Computed values

monoclinic Co3Au2Ag3Sn4 (P2/m); GGA-PBE; mean atomic volume 17.6 A^3/atom
cubic MnRhLi2 (Fm-3m), P = 3 GPa; GGA-PBE; DOS near EF (about ±0.2 eV) 0.316 states/eV per atom; avg. Fermi velocity vF 5.407 10⁵ m/s; DOS spin polarization near EF -13.40 %; highest spin moment of any atom 3.916 Bohr magnetons